Calculated properties

| crystal | space group | method | result |
|---|---|---|---|
| WRhPt | Imm2 | r²SCAN | mean Bader basin volume (W) 13.2 Å³; mean Bader basin volume (Rh) 14.5 Å³; mean Bader basin volume (Pt) 16.6 Å³ |
| SrIr$_{2}$GeSi | I4mm | r²SCAN | permittivity at 633 nm (ε1) 2.7; permittivity at 633 nm (ε2) 14 |